Relaxed structures from a DFT study of interstitial In near the interface of amorphous Al2O3 on amorphous InGaZn4O7

They can include metastable forms and reference structures, such as a clean host or a free molecule. Learned potentials proposed many of the starting structures, and made any amorphous part.

A periodic cell (Al52Ga11In12O155Zn44, charge +2, net moment 1 μB), relaxed in r2SCAN:
274
Lattice="11 0 0 0 11 0 0 0 25.5228" pbc="T T T"
O 2.212 0.317 0.044
Zn 3.58 4.388 0.036
Al 3.65 1.358 0.057
O 5.582 3.964 0.137
O 8.353 7.582 0.091
Zn 9.547 10.694 0.132
Zn 0.752 1.495 0.333
Zn 2.343 6.93 0.283
Al 10.645 4.564 0.368
Zn 5.052 8.584 0.392
In 7.326 5.676 0.513
Ga 6.613 0.476 0.576
O 6.968 9.699 0.562
In 10.385 7.838 0.772
O 3.181 8.812 0.773
O 3.009 5.599 1.42
Zn 8.623 2.378 1.508
O 6 7.159 1.472
O 4.001 1.88 1.707
O 10.429 1.562 1.799
O 9.613 9.624 1.788
O 6.905 1.431 2.105
O 7.753 4.104 2.06
In 7.715 8.412 2.126
O 10.855 4.465 2.154
O 0.944 7.583 2.228
In 5.683 3.242 2.324
Zn 4.423 6.523 2.449
Zn 1.412 5.659 2.624
O 9.102 6.867 2.606
Zn 2.422 8.905 2.672
Zn 10.783 10.845 2.788
O 1.716 10.676 3.021
Ga 3.087 0.95 3.074
Zn 0.361 2.751 3.2
O 4.841 4.889 3.363
In 9.024 4.864 3.626
O 7.092 9.682 3.617
O 3.842 7.939 3.666
O 2.199 2.433 3.799
Zn 10.546 7.597 3.809
O 4.474 10.997 3.819
Zn 6.339 0.726 3.911
O 5.57 2.549 4.393
O 1.975 5.448 4.491
Zn 5.329 8.998 4.466
O 10.195 0.026 4.665
O 10.202 3.269 4.708
In 3.432 3.833 4.753
Ga 8.548 10.072 4.776
Zn 5.728 5.807 4.859
O 0.953 8.325 4.96
O 10.014 6.109 5.141
Zn 2.649 7.282 5.13
O 7.568 5.069 5.212
O 9.128 8.445 5.316
Zn 0.933 10.268 5.356
O 7.649 0.489 5.488
O 6.399 7.452 5.557
Zn 4.28 0.508 5.72
In 0.426 4.722 5.822
Zn 9.455 1.665 5.884
Ga 8.154 6.837 5.894
O 4.692 4.701 6.122
O 2.432 0.213 6.169
In 6.475 3.286 6.215
O 5.129 9.796 6.21
O 1.944 3.548 6.68
In 10.757 7.875 6.748
O 3.306 7.76 6.873
O 5.356 1.514 7.033
Zn 1.59 1.631 7.081
Zn 6.589 10.893 7.05
O 8.221 2.523 7.161
Zn 5.403 8.2 7.286
O 0.713 9.565 7.41
Zn 2.812 9.606 7.444
O 10.727 1.502 7.518
O 0.65 6.098 7.502
O 8.867 7.126 7.654
Zn 4.696 5.134 8.009
O 6.252 4.043 8.252
Zn 2.415 6.783 8.252
Zn 9.746 2.891 8.536
O 5.632 6.768 8.546
O 6.762 9.6 8.455
Zn 4.258 1.21 8.609
Ga 2.013 3.842 8.557
Zn 0.048 10.896 8.652
Zn 7.036 2.372 8.815
O 2.58 2.119 8.922
O 3.863 10.318 8.921
Zn 7.262 5.601 8.983
Zn 10.303 5.713 9.005
O 3.148 5.128 9.173
O 8.817 4.516 9.322
In 8.368 8.546 9.261
O 0.418 3.966 9.435
O 9.541 10.194 9.702
O 2.33 7.778 9.835
O 5.731 1.396 9.94
O 8.612 2.072 10.071
Zn 5.7 10.242 10.107
O 10.421 7.188 10.247
O 1.172 10.993 10.255
O 7.533 7.063 10.446
Zn 5.516 7.299 10.405
In 2.85 9.63 10.696
Ga 8.581 0.408 10.844
In 2.15 1.712 11.009
Ga 8.453 3.693 11.115
Ga 1.071 7.294 11.056
O 6.623 3.931 11.306
Zn 3.471 5.118 11.253
O 4.765 8.855 11.253
O 7.232 10.315 11.314
Ga 5.434 2.491 11.384
Zn 0.44 4.398 11.403
Zn 10.806 10.025 11.436
O 3.731 3.199 11.553
O 3.506 0.329 11.804
O 9.633 4.951 11.832
Zn 8.989 6.945 11.765
O 4.945 6.151 11.943
O 1.702 5.795 12.036
O 1.202 8.834 12.054
O 9.776 0.44 12.223
O 0.734 2.668 12.191
O 9.414 8.651 12.647
Zn 6.474 5.309 12.759
O 8.441 2.65 12.863
Zn 4.728 7.845 12.985
Zn 7.758 9.577 13.021
O 5.655 1.615 13.103
Ga 10.176 2.009 13.165
Al 4.139 0.534 13.408
O 8.004 6.229 13.596
Zn 0.017 8.583 13.698
Zn 9.665 5.281 13.795
O 3 7.531 13.869
Zn 4.29 3.283 13.999
Al 1.994 6.076 14.02
Ga 7.103 2.426 14.099
O 6.34 8.309 14.089
Zn 1.581 2.66 14.159
O 2.693 4.426 14.218
O 0.209 6.658 14.226
O 3.214 1.661 14.292
O 6.167 4.071 14.307
O 4.223 9.973 14.307
O 0.203 1.245 14.438
O 10.475 3.703 14.389
O 7.203 10.626 14.587
O 1.231 9.619 14.85
Al 2.853 8.921 14.927
Al 7.564 7.3 14.959
Al 5.781 9.742 15.22
Al 0.352 10.988 15.569
O 7.784 1.881 15.747
O 9.029 7.807 15.842
Al 8.117 0.174 15.956
Al 5.869 4.76 16.032
O 4.331 5.691 15.984
O 1.818 6.02 15.995
O 9.697 10.407 15.956
O 4.568 3.247 16.128
Al 10.719 3.749 16.104
Al 2.951 4.422 16.125
Al 0.165 6.697 16.053
O 6.827 6.346 16.225
O 1.461 3.254 16.252
O 5.302 0.148 16.518
O 10.076 5.398 16.576
O 3.178 8.41 16.577
O 6.339 8.879 16.675
O 7.356 4.129 16.978
Al 9.706 8.951 16.967
O 0.866 0.521 17.088
Al 4.802 1.772 17.057
O 0.305 8.179 17.068
O 9.82 2.835 17.246
Al 3.463 6.495 17.36
Al 1.574 1.996 17.521
Al 7.925 2.509 17.511
Al 8.495 5.371 17.5
O 7.707 0.006 17.709
Al 6.39 7.444 17.774
Al 1.901 8.641 17.795
O 3.25 1.534 17.907
O 3.046 4.718 17.914
Al 6.047 10.224 17.925
O 6.125 2.298 18.186
O 4.979 6.561 18.405
O 7.739 6.584 18.565
O 2.386 7.19 18.612
O 9.441 9.414 18.675
O 2.184 10.012 18.826
O 1.055 2.927 18.934
O 8.74 1.886 19.105
Al 10.15 3.06 19.093
O 9.138 4.568 19.078
O 5.966 8.819 19.063
Al 8.907 0.125 19.218
Al 3.28 0.337 19.203
O 5.033 0.097 19.276
Al 2.462 4.172 19.452
Al 5.704 3.077 19.688
O 6.403 4.674 20.047
Al 5.132 5.913 20.03
O 3.905 3.093 20.084
O 1.088 5.28 20.064
Al 8.134 5.599 20.121
Al 9.957 8.49 20.07
O 0.68 8.381 20.155
O 10.658 0.221 20.272
Al 1.971 6.947 20.31
Al 1.173 10.113 20.392
O 9.254 6.996 20.484
Al 4.99 8.647 20.532
O 3.516 5.576 20.624
O 7.732 10.785 20.563
Al 6.059 0.312 20.749
O 2.434 0.415 20.769
O 10.47 3.002 20.96
O 3.262 8.357 20.969
O 5.873 2.021 21.119
O 5.778 7.142 21.149
Al 0.526 4.333 21.405
O 5.298 9.985 21.65
Al 10.725 1.397 21.662
O 9.527 9.186 21.692
Al 4.224 2.593 21.803
O 2.143 3.757 22.046
O 8.343 5.477 22.029
O 1.775 6.647 22.137
Al 8.962 7.217 22.201
Al 8.345 10.431 22.224
O 0.991 9.995 22.336
Al 3.235 5.335 22.477
Al 2.344 0.301 22.553
O 9.253 1.024 22.586
Al 2.898 8.086 22.726
O 3.947 1.135 22.78
O 4.66 4.047 22.774
O 1.059 1.582 22.931
O 7.554 7.968 22.904
O 10.773 4.784 22.97
Al 5.886 7.206 22.995
O 6.862 0.246 23.098
O 4.131 6.837 23.152
Al 8.961 4.515 23.333
O 10.368 7.431 23.295
Al 10.632 9.218 23.259
Al 5.057 10.572 23.371
O 7.546 3.287 23.455
O 3.248 9.85 23.508
Al 7.925 1.583 23.597
Al 0.778 6.324 23.652
Al 1.635 3.258 23.754
Al 6.005 4.174 23.898
O 8.937 9.829 23.978
O 2.257 5.103 24.094
O 6.472 5.848 24.057
O 5.695 8.815 24.098
O 1.847 7.9 24.229
Al 7.548 8.783 24.512
O 3.005 2.736 24.781
O 0.241 9.61 25.025
Al 2.121 9.593 25.012
O 5.08 0.447 25.078
O 0.401 3.194 25.098
O 9.043 4.698 25.119
O 8.228 1.255 25.339
O 0.321 6.139 25.456

A periodic cell (Al52Ga11In12O155Zn44, net moment 1 μB), relaxed in r2SCAN:
274
Lattice="11 0 0 0 11 0 0 0 25.5228" pbc="T T T"
Zn 3.61 4.433 0.019
Zn 0.617 1.25 0.092
Al 3.715 1.423 0.121
O 5.613 4.024 0.106
Zn 9.805 10.157 0.22
O 2.349 0.352 0.306
Al 10.65 4.461 0.303
Zn 4.941 8.406 0.326
Zn 2.162 6.993 0.373
Ga 6.698 0.476 0.537
In 7.317 5.626 0.572
O 7.239 9.75 0.583
In 10.2 7.667 0.827
O 3.123 8.796 0.788
O 2.975 5.603 1.39
Zn 8.639 2.295 1.478
O 5.895 7.143 1.469
O 10.423 1.446 1.77
O 4.038 1.968 1.757
O 6.914 1.349 2.134
O 7.724 3.975 2.077
O 10.852 4.369 2.083
In 7.612 8.358 2.173
O 8.829 6.591 2.333
O 0.937 7.446 2.252
In 5.712 3.172 2.406
Zn 4.367 6.462 2.483
Zn 1.392 5.527 2.614
Zn 2.366 8.869 2.694
Zn 10.686 10.806 2.846
Ga 3.034 0.929 3.017
O 9.482 9.249 3.137
O 1.657 10.629 3.098
Zn 0.303 2.684 3.174
O 4.829 4.837 3.396
In 8.966 4.844 3.605
Zn 10.595 7.714 3.74
O 3.769 7.883 3.678
O 6.904 9.531 3.693
O 2.151 2.404 3.773
O 4.405 10.962 3.771
Zn 6.34 0.559 3.852
O 5.505 2.436 4.456
O 1.934 5.428 4.493
Zn 5.195 8.975 4.487
O 10.188 3.356 4.682
Ga 8.642 9.966 4.708
O 10.295 0.154 4.818
In 3.372 3.794 4.776
Zn 5.717 5.76 4.897
O 9.913 6.305 5.02
O 0.973 8.389 4.982
O 7.561 5.018 5.232
Zn 2.605 7.241 5.151
Zn 1.061 10.363 5.273
O 7.66 0.397 5.384
Zn 4.359 0.632 5.646
O 6.384 7.39 5.609
In 0.338 4.807 5.796
Zn 9.462 1.583 5.912
Ga 8.156 6.845 5.969
O 8.94 8.65 5.967
O 4.663 4.639 6.139
O 2.519 0.309 6.164
In 6.494 3.25 6.198
O 5 9.791 6.238
O 1.871 3.581 6.668
In 10.799 8.012 6.75
O 3.326 7.705 6.868
Zn 6.625 10.797 6.945
O 5.446 1.469 7.082
Zn 1.557 1.649 7.053
O 8.242 2.473 7.137
Zn 5.41 8.154 7.273
Zn 2.97 9.637 7.347
O 0.604 6.182 7.453
O 0.885 9.581 7.483
O 10.742 1.498 7.601
O 8.745 6.83 7.787
Zn 4.712 5.103 8.018
O 6.288 4.03 8.232
Zn 2.399 6.798 8.256
O 6.745 9.568 8.425
Zn 9.731 2.88 8.537
Ga 2.005 3.842 8.535
Zn 4.258 1.196 8.585
O 5.615 6.744 8.568
Zn 0.088 10.873 8.662
Zn 7.019 2.324 8.781
O 2.596 2.131 8.929
Zn 7.32 5.616 8.886
O 3.886 10.315 8.95
Zn 10.263 5.717 8.958
O 3.145 5.119 9.166
In 8.357 8.496 9.169
O 0.426 4.013 9.427
O 8.819 4.46 9.363
O 9.544 10.134 9.684
O 5.713 1.391 9.947
O 2.381 7.725 9.884
O 8.585 2.031 10.065
Zn 5.697 10.224 10.078
O 10.443 7.155 10.253
O 1.176 10.985 10.291
Zn 5.529 7.287 10.412
O 7.536 7.075 10.456
In 2.852 9.618 10.687
Ga 8.58 0.364 10.808
In 2.163 1.71 11.002
Ga 8.444 3.672 11.102
Ga 1.083 7.267 11.065
Zn 3.474 5.119 11.222
O 6.622 3.907 11.34
O 4.768 8.846 11.264
O 7.205 10.326 11.318
Ga 5.437 2.475 11.386
Zn 0.421 4.401 11.379
Zn 10.795 9.985 11.415
O 3.741 3.201 11.598
Zn 8.998 6.947 11.742
O 3.494 0.32 11.825
O 9.62 4.94 11.844
O 4.941 6.139 11.956
O 1.705 5.773 12.056
O 1.198 8.814 12.057
O 9.771 0.412 12.2
O 0.73 2.666 12.177
Zn 6.488 5.313 12.747
O 9.408 8.642 12.664
O 8.458 2.64 12.87
Zn 4.73 7.84 12.978
Zn 7.749 9.577 13.005
O 5.649 1.613 13.123
Ga 10.183 1.978 13.129
Al 4.129 0.539 13.422
O 8.005 6.229 13.607
Zn 0.021 8.589 13.696
Zn 9.665 5.276 13.787
O 3.002 7.53 13.867
Zn 4.288 3.292 13.954
Al 1.995 6.072 14.003
Ga 7.108 2.432 14.091
Zn 1.572 2.676 14.145
O 6.338 8.318 14.095
O 2.698 4.426 14.221
O 0.214 6.666 14.226
O 3.205 1.669 14.306
O 6.178 4.077 14.304
O 4.227 9.982 14.327
O 0.199 1.247 14.427
O 10.503 3.719 14.394
O 7.213 10.633 14.588
Al 2.86 8.918 14.926
O 1.243 9.631 14.851
Al 7.568 7.308 14.955
Al 5.792 9.752 15.225
Al 0.365 0 15.566
O 7.794 1.895 15.744
O 9.028 7.815 15.842
O 9.707 10.417 15.948
Al 8.129 0.187 15.951
Al 5.881 4.771 16.018
O 4.337 5.694 15.969
O 1.824 6.016 15.988
Al 0.18 6.701 16.045
O 4.583 3.26 16.111
Al 10.735 3.767 16.107
Al 2.963 4.421 16.116
O 6.813 6.368 16.22
O 1.471 3.26 16.255
O 5.315 0.161 16.529
O 10.093 5.415 16.59
O 3.185 8.392 16.568
O 6.369 8.905 16.683
Al 4.824 1.795 17.04
O 7.379 4.153 16.969
O 0.315 8.188 17.049
Al 9.715 8.96 16.956
O 0.865 0.546 17.087
O 9.826 2.866 17.253
Al 3.48 6.495 17.345
Al 1.591 2.012 17.527
Al 7.938 2.525 17.504
Al 8.515 5.387 17.513
O 7.724 0.043 17.707
Al 6.392 7.459 17.769
Al 1.909 8.623 17.798
O 3.276 1.558 17.89
O 3.059 4.716 17.908
Al 6.074 10.248 17.942
O 6.141 2.332 18.167
O 4.992 6.557 18.394
O 7.755 6.616 18.555
O 2.409 7.173 18.595
O 9.447 9.448 18.653
O 2.26 10.024 18.763
O 1.064 2.951 18.93
O 8.754 1.913 19.112
Al 10.159 3.095 19.099
O 9.146 4.607 19.096
O 5.95 8.829 19.057
Al 8.917 0.15 19.222
Al 3.345 0.35 19.167
O 5.092 0.133 19.295
Al 2.463 4.197 19.455
Al 5.725 3.108 19.672
O 6.412 4.709 20.035
Al 5.124 5.93 20.032
O 0.701 8.398 20.005
Al 9.984 8.535 20.046
O 3.927 3.141 20.074
O 1.087 5.308 20.059
Al 8.138 5.657 20.131
O 10.715 0.249 20.25
Al 1.988 6.967 20.297
Al 1.243 10.118 20.314
O 9.249 7.068 20.484
Al 4.981 8.669 20.535
O 3.501 5.62 20.63
O 7.752 10.785 20.565
O 2.483 0.451 20.697
Al 6.09 0.336 20.815
O 3.25 8.387 20.931
O 10.48 3.043 20.955
O 5.904 2.066 21.101
O 5.759 7.16 21.144
Al 0.519 4.385 21.418
Al 10.739 1.433 21.633
O 9.614 9.268 21.659
O 5.289 9.99 21.668
Al 4.261 2.64 21.789
O 2.126 3.798 22.041
O 8.326 5.566 22.023
O 1.74 6.713 22.138
Al 8.954 7.3 22.207
O 1.2 9.828 22.165
Al 8.37 10.435 22.246
Al 2.406 0.296 22.473
Al 3.223 5.416 22.496
O 9.265 1.06 22.552
O 3.989 1.161 22.722
O 4.651 4.114 22.745
Al 2.78 8.212 22.705
O 7.524 8.109 22.82
O 1.117 1.543 22.85
O 10.73 4.866 22.944
O 6.867 0.292 23.039
Al 5.864 7.276 22.989
O 4.077 6.974 23.151
Al 10.742 9.312 23.178
Al 8.926 4.568 23.315
O 10.364 7.521 23.293
O 7.527 3.342 23.351
Al 5.081 10.615 23.401
O 3.277 9.928 23.547
Al 7.933 1.64 23.569
Al 1.698 3.24 23.746
Al 0.74 6.37 23.658
Al 6.01 4.236 23.865
O 6.446 5.91 24.006
O 8.976 9.843 23.958
O 2.251 5.134 24.083
O 5.717 8.88 24.162
O 1.733 8.022 24.264
Al 7.573 8.813 24.512
O 0.455 10.278 24.606
O 3.089 2.752 24.74
O 0.414 3.092 25.017
Al 2.167 9.724 25.038
O 5.123 0.486 25.09
O 9.029 4.64 25.1
O 8.144 1.395 25.29
O 0.278 6.079 25.433
O 8.186 7.474 25.502

A periodic cell (Al52Ga11In12O155Zn44, charge +1), relaxed in r2SCAN:
274
Lattice="11 0 0 0 11 0 0 0 25.5228" pbc="T T T"
Zn 3.485 4.447 0.037
O 2.324 0.347 0.066
Zn 0.475 0.991 0.1
Al 3.696 1.409 0.066
O 5.505 3.941 0.153
Al 10.934 4.199 0.25
O 8.895 8.235 0.305
Zn 5.034 8.758 0.347
Zn 2.044 7.082 0.45
Ga 6.645 0.489 0.538
In 6.731 5.611 0.64
In 9.3 6.235 0.645
O 6.932 9.7 0.591
O 3.17 8.859 0.805
Zn 10.566 8.982 1.032
Zn 8.624 2.33 1.433
O 2.9 5.663 1.415
O 5.808 7.354 1.536
O 3.985 1.94 1.729
O 10.442 1.581 1.783
O 10.918 4.419 2.045
O 0.84 7.728 2.065
In 7.675 8.404 2.145
O 6.841 1.315 2.153
O 7.757 3.843 2.314
In 5.695 3.129 2.426
Zn 4.285 6.557 2.472
Zn 1.286 5.733 2.607
Zn 2.4 8.969 2.683
O 8.985 6.734 2.763
O 9.592 9.499 2.787
Zn 10.76 0.087 2.955
Ga 3.051 0.978 3.045
O 1.675 10.72 3.037
Zn 0.355 2.792 3.144
O 4.857 4.904 3.329
Zn 10.432 7.762 3.714
O 3.734 7.944 3.715
O 6.969 9.556 3.673
O 2.165 2.45 3.805
In 8.912 4.784 3.776
O 4.398 10.97 3.797
Zn 6.298 0.569 3.866
O 5.374 2.492 4.482
O 1.911 5.472 4.452
Zn 5.248 8.96 4.489
Ga 8.635 10.047 4.584
O 10.228 3.313 4.711
In 3.398 3.855 4.717
O 10.26 0.139 4.864
Zn 5.693 5.801 4.871
O 0.883 8.334 4.916
O 9.928 6.147 5.215
Zn 2.561 7.286 5.157
O 7.492 5.035 5.336
O 7.645 0.436 5.362
Zn 0.964 10.267 5.4
O 9.038 8.525 5.513
O 6.358 7.424 5.606
Zn 4.305 0.592 5.676
In 0.393 4.773 5.819
Zn 9.439 1.615 5.927
Ga 8.126 6.861 5.955
O 4.624 4.709 6.122
O 2.464 0.257 6.181
In 6.418 3.263 6.229
O 5.026 9.797 6.227
O 1.895 3.578 6.671
In 10.716 7.9 6.726
O 3.292 7.731 6.873
Zn 6.623 10.828 6.936
O 5.406 1.472 7.073
Zn 1.564 1.653 7.057
O 8.197 2.489 7.142
Zn 5.407 8.192 7.293
O 0.775 9.531 7.414
Zn 2.922 9.623 7.384
O 0.633 6.137 7.498
O 10.732 1.511 7.58
O 8.832 7.069 7.736
Zn 4.676 5.143 8.007
O 6.224 4.031 8.254
Zn 2.381 6.806 8.267
O 6.753 9.586 8.403
Zn 9.726 2.888 8.54
Ga 1.996 3.848 8.546
Zn 4.253 1.198 8.606
O 5.622 6.761 8.561
Zn 0.085 10.867 8.633
Zn 7.006 2.342 8.795
O 2.582 2.127 8.902
O 3.873 10.311 8.943
Zn 7.262 5.605 8.951
Zn 10.265 5.735 8.988
O 3.128 5.13 9.168
O 8.799 4.499 9.316
In 8.335 8.553 9.278
O 0.402 3.988 9.417
O 9.557 10.18 9.67
O 2.366 7.746 9.881
O 5.721 1.377 9.953
O 8.581 2.059 10.058
Zn 5.692 10.231 10.071
O 10.431 7.175 10.266
O 1.183 10.981 10.252
Zn 5.51 7.288 10.418
O 7.525 7.051 10.459
In 2.854 9.618 10.706
Ga 8.587 0.389 10.808
In 2.156 1.703 10.99
Ga 8.434 3.682 11.102
Ga 1.075 7.282 11.073
Zn 3.465 5.107 11.246
O 7.26 10.248 11.246
O 6.611 3.92 11.314
O 4.777 8.855 11.264
Ga 5.424 2.483 11.385
Zn 0.423 4.393 11.379
Zn 10.804 10.014 11.418
O 3.721 3.186 11.525
O 3.495 0.321 11.817
O 9.618 4.937 11.819
Zn 8.992 6.942 11.765
O 4.937 6.138 11.948
O 1.695 5.772 12.034
O 1.199 8.835 12.053
O 9.772 0.438 12.193
O 0.736 2.663 12.164
O 9.408 8.658 12.636
Zn 6.472 5.306 12.757
O 8.448 2.643 12.854
Zn 4.73 7.834 12.99
Zn 7.742 9.568 12.999
O 5.656 1.608 13.104
Ga 10.185 2 13.142
Al 4.139 0.522 13.416
O 8.004 6.222 13.593
Zn 0.01 8.596 13.691
Zn 9.659 5.261 13.779
O 2.992 7.518 13.847
Zn 4.311 3.266 14.03
Al 1.979 6.061 13.994
Ga 7.114 2.422 14.092
Zn 1.594 2.655 14.136
O 6.347 8.302 14.09
O 2.722 4.419 14.188
O 0.185 6.664 14.172
O 3.224 1.65 14.307
O 6.185 4.069 14.308
O 4.231 9.959 14.313
O 0.223 1.22 14.395
O 10.499 3.696 14.368
O 7.208 10.621 14.569
O 1.244 9.609 14.848
Al 2.86 8.896 14.922
Al 7.575 7.294 14.959
Al 5.793 9.737 15.229
Al 0.362 10.984 15.552
O 7.806 1.875 15.73
O 9.065 7.791 15.816
Al 8.129 0.165 15.94
O 1.77 5.984 15.92
O 9.707 10.391 15.931
Al 5.884 4.761 16.036
O 4.341 5.701 15.975
Al 0.133 6.703 16
O 4.592 3.252 16.131
Al 10.747 3.761 16.085
Al 2.94 4.453 16.098
O 1.484 3.246 16.22
O 6.834 6.351 16.228
O 5.329 0.14 16.514
O 10.076 5.395 16.553
O 3.197 8.37 16.563
O 6.384 8.879 16.678
O 7.38 4.132 16.968
O 0.318 8.16 17.042
Al 9.723 8.941 16.957
O 0.854 0.535 17.068
Al 4.829 1.769 17.054
O 9.843 2.849 17.219
Al 3.538 6.489 17.395
Al 1.603 1.991 17.491
Al 7.957 2.509 17.495
Al 8.522 5.362 17.512
O 7.734 0.005 17.691
Al 6.428 7.443 17.791
Al 1.909 8.599 17.779
O 3.269 1.507 17.876
O 3.046 4.737 17.879
Al 6.077 10.226 17.939
O 6.159 2.305 18.165
O 5.038 6.527 18.43
O 7.793 6.597 18.566
O 2.43 7.176 18.61
O 9.449 9.391 18.659
O 2.187 9.99 18.772
O 1.087 2.936 18.89
O 8.784 1.884 19.073
Al 10.187 3.064 19.067
O 9.164 4.563 19.072
O 5.962 8.806 19.058
Al 8.935 0.12 19.197
Al 3.304 0.293 19.163
O 5.064 0.104 19.266
Al 2.481 4.176 19.416
Al 5.733 3.104 19.658
O 3.93 3.133 20.01
O 6.45 4.69 20.05
O 1.137 5.279 20.052
Al 5.188 5.935 20.091
O 0.684 8.357 20.101
Al 9.954 8.458 20.065
Al 8.176 5.582 20.15
O 10.665 0.208 20.251
Al 2.009 6.948 20.315
Al 1.175 10.08 20.36
O 9.288 6.957 20.521
Al 4.999 8.652 20.548
O 7.749 10.81 20.52
O 3.553 5.621 20.634
O 2.441 0.375 20.708
Al 6.084 0.342 20.781
O 10.532 3.015 20.914
O 3.259 8.367 20.962
O 5.873 2.058 21.074
O 5.838 7.185 21.201
Al 0.587 4.333 21.398
Al 10.755 1.412 21.617
O 5.301 9.996 21.626
Al 4.207 2.619 21.739
O 9.487 9.157 21.651
O 2.209 3.712 21.994
O 8.367 5.458 22.061
O 1.778 6.653 22.145
Al 8.419 10.523 22.176
Al 8.992 7.214 22.251
O 1 9.944 22.305
Al 2.384 0.249 22.485
O 9.252 1.161 22.511
Al 3.267 5.365 22.485
O 3.964 1.126 22.678
O 4.672 4.077 22.683
Al 2.86 8.107 22.738
O 1.121 1.526 22.839
O 10.803 4.791 22.921
O 6.857 0.312 22.985
Al 5.899 7.267 23.077
O 4.119 6.899 23.154
O 7.652 7.818 23.187
Al 9.012 4.397 23.283
O 10.393 7.468 23.34
Al 10.613 9.287 23.333
Al 5.092 10.601 23.346
O 7.497 3.308 23.373
O 3.263 9.855 23.482
Al 7.915 1.613 23.589
Al 1.799 3.109 23.692
Al 0.776 6.314 23.663
Al 5.973 4.143 23.847
O 8.976 9.996 23.846
O 2.248 5.055 24.059
O 6.306 5.827 24.07
O 5.745 8.916 24.061
O 1.804 7.939 24.265
O 3.256 2.768 24.648
Al 7.731 8.971 24.567
Al 2.201 9.651 25.009
O 0.345 9.917 25.036
O 5.09 0.457 25.056
O 0.68 2.85 25.068
O 9.304 4.241 25.052
O 8.041 1.428 25.316
O 0.276 5.94 25.438
